When CrCuRbTe<sub>2</sub> (space group No. 119) is calculated with MS-PBEl (remark: doubtful: it includes the strain energy of another functional's geometry), the enthalpy of formation is -0.45 eV/atom.
We ran LAK on SbSe (space group No. 44) (ε<sub>biax</sub> = -4.5% in the (010) plane) and found that its density of states within about 0.2 eV of the Fermi energy is 0.092 states/eV per atom.
We ran PET-OMat-S (machine-learned potential) on LiTiIrSn (space group F-43m) and found that its lowest zone-center optical phonon frequency (negative if imaginary) is 160.8 cm^-1.
We ran HISS on W<sub>3</sub>HfC<sub>2</sub>N<sub>2</sub> (space group No. 166) and found that its calculated energy band gap is 0.00 eV.